Simulation summary

Within r²SCAN+rVV10, orthorhombic In1 Ni1 Pd4 (space group Cmmm) is found to have a computed band gap of 0.00 eV.
orthorhombic O9 V4 (space group Pnma) (+1% uniaxial strain along [010]) was studied in HISS (remark: doubtful), where its computed band gap equals 1.93 eV.
Within DD-r²SCANH, C26H26S2 (space group P-1) (at 4 GPa) is found to have a computed band gap of 3.44 eV.
Within DFT (r2SCAN), cubic La1 Mn2 (space group Fd-3m) (on the lattice of LaAl2) is found to have a computed band gap of 0.00 eV.
Within DFT-PBEsol, hexagonal Ba1 Ge1 Hg1 (space group P6_3/mmc) (on the lattice of BaHgSn) is found to have a computed band gap of 0.00 eV.
Within HSE12s, In2HfBr2I4 (space group C2/m) (+3% biaxial strain in the (100) plane) is found to have a computed band gap of 2.81 eV.
trigonal C1 Hf6 N2 (space group P-31m) (-1.5% biaxial strain in the (10-10) plane) was studied in hybrid DFT (HSE06), where its computed band gap equals 0.00 eV.
rhombohedral Ge1 Sb1 Sc1 Se4 (space group R3m) was studied in r²SCAN+rVV10, where its computed band gap equals 0.28 eV.
hexagonal CrS (chromium(II) sulfide) (space group P6_3/mmc) (+1.2% biaxial strain in the (0001) plane) was studied in PBEsol+SOC, where its computed band gap equals 0.00 eV.
orthorhombic Al1 Cu5 Ni1 Ru1 (space group Pmm2) (at 2 GPa) was studied in DFT-PBEsol, where its computed band gap equals 0.00 eV.
monoclinic ScTaO4 (scandium tantalate) (space group P2_1) (+4.5% shear strain between [100] and [010]) was studied in hybrid DFT (HSE06), where its computed band gap equals 4.67 eV.
Within PBEsol+DMFT, hexagonal Mn1 Pd6 Ta1 (space group P-6m2) is found to have a computed band gap of 0.00 eV.